Simulation summary

According to a mean-field microkinetic model on optB88-vdW//rev-vdW-DF2 (worse than guessing on published processes), thermal ALD of Mo on Mo(111) from Mo((CH3)3CN)2(N(CH3)2)2, then O3 (doses: 10 Pa for 2 s then 100 Pa for 10 s, with 5 s purges) (remark: this model missed its lab check; the model has no sink for the precursor's carbon, so any that stays limits growth; saturation is unsure, as dense layers rebuild the surface; no growth of Mo, with solid MoO2 favoured; that may be false, as this functional puts deposition too far uphill) has a net number of Mo atoms deposited per unit area per cycle at 100 °C of 0.00 atoms/nm², a net number of Mo atoms deposited per unit area per cycle at 200 °C of 0.00 atoms/nm² and a net number of Mo atoms deposited per unit area per cycle at 300 °C of 0.00 atoms/nm².